Simulation summary

Formula	Symmetry	Case	Method	Result
Nb3VSi2C2	P3m1	on the lattice of Nb3VGa2C2	WC	density of states N(E) averaged over approximately EF ± 0.2 eV 0.584 states/eV per atom
PtB	Pnma	-	TM	density of states N(E) averaged over approximately EF ± 0.2 eV 0.189 states/eV per atom
intermetallic TaAl	Immm	-	DFT-PBEsol	density of states N(E) averaged over approximately EF ± 0.2 eV 0.684 states/eV per atom; ⟨vF⟩ 4.697 10⁵ m/s; direction-averaged Drude plasma frequency 5.131 eV; product of resistivity and electron mean free path, averaged over directions 10.35 10⁻¹⁶ Ω m²
InB3P2Sb2	P3m1	-	rMGGAC	density of states N(E) averaged over approximately EF ± 0.2 eV 0.101 states/eV per atom
silver platinum gallium germanide Ag4Pt2GaGe	P-6m2	-	r2SCAN+SOC	density of states N(E) averaged over approximately EF ± 0.2 eV 0.419 states/eV per atom
titanium silicide Ti3Si5	P-62m	on the lattice of Sc3Si5	vdW-DF-C09	density of states N(E) averaged over approximately EF ± 0.2 eV 0.772 states/eV per atom
V4Cr	R-3m	+2.25% shear strain between [11-20] and [0001]	DFT (r2SCAN)	density of states N(E) averaged over approximately EF ± 0.2 eV 1.315 states/eV per atom; energy relative to the unstrained structure 1.341 meV atom⁻¹; shear stress 1.541 GPa
MnP-type NiSi	Pnma	-	DFT (r2SCAN)	density of states N(E) averaged over approximately EF ± 0.2 eV 0.259 states/eV per atom
Au2PdSn	R3m	on the lattice of Au2CuSn	DFT (LDA)	density of states N(E) averaged over approximately EF ± 0.2 eV 0.401 states/eV per atom; ⟨vF⟩ 8.181 10⁵ m/s
intermetallic MnFe2Al3	P4/mmm	-	PBEsol+SOC	density of states N(E) averaged over approximately EF ± 0.2 eV 0.960 states/eV per atom; highest spin magnetic moment among all atomic sites 2.131 μB; magnitude of the largest atomic orbital magnetic moment 0.042 μB
VPtS3Te	P3m1	on the lattice of SnPtS3Te	DFT (LDA)	density of states N(E) averaged over approximately EF ± 0.2 eV 0.469 states/eV per atom; spin polarisation in the vicinity of the Fermi level 83.21 %; highest spin magnetic moment among all atomic sites 1.206 μB
Co2Fe7	P-31m	-	HSEsol	density of states N(E) averaged over approximately EF ± 0.2 eV 0.888 states/eV per atom
InAl3P3Bi	P3m1	at 1.5 GPa	DFT (LDA)	density of states N(E) averaged over approximately EF ± 0.2 eV 0.112 states/eV per atom
lanthanum silver silicide LaAgSi	I4_1md	-	mBEEF	density of states N(E) averaged over approximately EF ± 0.2 eV 0.590 states/eV per atom
copper oxide CuO	P4_2/mmc	-2.4% uniaxial strain along [100]	DFT (r2SCAN)	density of states N(E) averaged over approximately EF ± 0.2 eV 0.560 states/eV per atom; ⟨vF⟩ 2.920 10⁵ m/s; energy relative to the unstrained structure 3.425 meV atom⁻¹; applied uniaxial stress (σ > 0 for tension) -4.237 GPa
intermetallic Mo5RuPtAl	Pmm2	-	HISS	density of states N(E) averaged over approximately EF ± 0.2 eV 0.437 states/eV per atom
CaPtSi2	P63/mmc	on the lattice of CaNiSi2	SOGGA	density of states N(E) averaged over approximately EF ± 0.2 eV 0.402 states/eV per atom
intermetallic VWIrAu	Pmmm	-	r2SCAN+rVV10	density of states N(E) averaged over approximately EF ± 0.2 eV 0.613 states/eV per atom; ⟨vF⟩ 4.173 10⁵ m/s; direction-averaged Drude plasma frequency 5.241 eV; product of resistivity and electron mean free path, averaged over directions 10.32 10⁻¹⁶ Ω m²
Ru2CoAl4	R-3m	+1% uniaxial strain along [11-20]	hybrid DFT (HSE06)	density of states N(E) averaged over approximately EF ± 0.2 eV 0.283 states/eV per atom; energy relative to the unstrained structure 1.002 meV atom⁻¹; applied uniaxial stress (σ > 0 for tension) 2.227 GPa
intermetallic TiCoCuIn	F-43m	-	DFT (LDA)	density of states N(E) averaged over approximately EF ± 0.2 eV 0.942 states/eV per atom; ⟨vF⟩ 2.383 10⁵ m/s
ZrHfS3Te	P3m1	-1% biaxial strain in the (0001) plane	r2SCAN+rVV10	density of states N(E) averaged over approximately EF ± 0.2 eV 0.235 states/eV per atom; energy relative to the unstrained structure 2.325 meV atom⁻¹; half-trace of the in-plane stress tensor (compression negative) -1.292 GPa
intermetallic NiPt2Pd	P4/mmm	-	DFT-PBEsol	density of states N(E) averaged over approximately EF ± 0.2 eV 1.397 states/eV per atom; ⟨vF⟩ 3.195 10⁵ m/s; spin polarisation in the vicinity of the Fermi level -23.72 %; Hill-averaged shear modulus GH 89.34 GPa; Hill Young's modulus EH 239.0 GPa; elastic modulus C11 404.4 GPa
Y2CoPtB	P4/mmm	+1.5% biaxial strain in the (110) plane	DFT-PBEsol	density of states N(E) averaged over approximately EF ± 0.2 eV 0.655 states/eV per atom; energy relative to the unstrained structure 5.226 meV atom⁻¹; half-trace of the in-plane stress tensor (compression negative) 3.057 GPa
CuSi	Immm	at 10 GPa	DFT-PBEsol	density of states N(E) averaged over approximately EF ± 0.2 eV 0.246 states/eV per atom